First-principles data

An As-on-Se antisite defect in Al₄CdAs₄Se in R3m, No. 160 was studied in HSE06 (remark: further charges may be stable), where its acceptor ionization energy (0/-) equals 0.56 eV and its (0/-) level's depth below the conduction band minimum equals 1.68 eV.
Within r2SCAN with HSE06 band edges, a Si substitutional on Ga in indium gallium nitride InGaN₂ in Pmc2₁, No. 26 is found to have a (+/0) level relative to the valence band maximum of 1.57 eV and a donor ionization energy (+/0) of 0.01 eV.
Al on Ge's site in Mg2SnGeP4 in I-4 was studied in r2SCAN with HSE06 band edges (remark: further charges may be stable), where its acceptor ionization energy (0/-) equals 0.19 eV and its (0/-) level's depth below the conduction band minimum equals 2.08 eV.
Within r2SCAN with HSE06 band edges, the Na self-interstitial in sodium erbium sulfide NaErS₂ in R3̄m, No. 166 (remark: 4f levels left out) is found to have a (+/0) level relative to the valence band maximum of 3.20 eV and a donor ionization energy (+/0) of 0.05 eV.
A missing N atom in YSi₃N₅ in P2₁2₁2₁, No. 19 (at (0.18, 0.7, 0.7), Wyckoff 4a) was studied in HSE06 (remark: further charges may be stable), where its (3+/+) level relative to the valence band maximum equals 1.30 eV, its (3+/+) level's depth below the conduction band minimum equals 3.85 eV, its (+/-) level relative to the valence band maximum equals 3.60 eV, its (+/-) level's depth below the conduction band minimum equals 1.55 eV, its (-/3-) level relative to the valence band maximum equals 4.86 eV and its (-/3-) level's depth below the conduction band minimum equals 0.28 eV.
A Hg-on-S antisite defect in magnesium mercury sulfide Mg₄HgS₅ in R3m, No. 160 (at (0, 0, 0.95), Wyckoff 3a) was studied in r2SCAN with HSE06 band edges (remark: further charges may be stable), where its (2+/0) level relative to the valence band maximum equals 1.14 eV, its (2+/0) level's depth below the conduction band minimum equals 1.14 eV, its (0/2-) level relative to the valence band maximum equals 2.21 eV and its (0/2-) level's depth below the conduction band minimum equals 0.07 eV.
Sr vacancy in SrZrO3 in Pnma was studied in HSE06 (remark: further charges may be stable), where its (2+/2-) level relative to the valence band maximum equals 0.87 eV and its (2+/2-) level's depth below the conduction band minimum equals 4.44 eV.
Within DD-RSH-CAM, interstitial K in K2CdO2 in Pbcn is found to have a (+/0) level relative to the valence band maximum of 4.27 eV and a donor ionization energy (+/0) of 0.06 eV.